DFT results

The reaction O-SiH3* + tBuOH → O-SiH2(OtBu)* + H2 (co-reactant's ligand exchange; following O-H* + SiH3(NiPr2) → O-SiH3* + HNiPr2; the grafted Si is bonded to one O of the surface) on (101) face of α-cristobalite (SiO2) bearing 4.9 single silanols (≡Si–OH) per square nanometre (1.63 nm² cell) was studied in RPBE//r2SCAN+rVV10 (remark: r2SCAN+rVV10 missed its lab check on barriers; a higher saddle may lie on the way), where its activation barrier (from the adsorbed state) equals 1.86 eV, its transition-state energy (relative to the separated reactants) equals 1.52 eV and its reverse barrier (from the adsorbed products) equals 2.12 eV.